bixbyite In2O3 (Ia-3), Mg on In's site, charge 0, spin 1/2, on the In site with 6 O at a mean 2.19 Å, about C2 symmetry, nucleus: In with 6 O at 2.12 to 2.23 Å, 2.23 Å from the atom with the most spin, mean of 2 alike by DD-PBE0 on HSE06 geometries (remark: a lower, rearranged state exists) -> ¹¹⁵In nuclear quadrupole coupling constant 138 MHz, Voronoi spin population of the atom -0.004 electrons
InGaZnO4 (IGZO) (P2/m, No. 10), Li at the Zn position, Ga and Zn ordered in rows, charge 0, spin 1/2, about C1 symmetry, nucleus: In with 6 O at 2.14 to 2.26 Å, 3.11 Å from the atom with the most spin by r2SCAN on HSE06 geometries -> ¹¹⁵In nuclear quadrupole coupling constant 200 MHz, Voronoi spin population of the atom -0.003 electrons